DFT results

r2SCAN run on MgNiO2 (P4/mmm) finished: a = 2.966 Å, lattice constant c = 4.187 Å, calculated density = 5.183 g cm⁻³, average nearest-neighbour interatomic distance = 2.094 Å
HSE06+BSE run on RbMgH2F (P4/mmm) finished: exciton binding energy (lowest direct state) = 0.630 eV, excitation energy of the lowest-lying bright excitonic state = 4.290 eV, n at 589 nm including e–h interaction = 1.895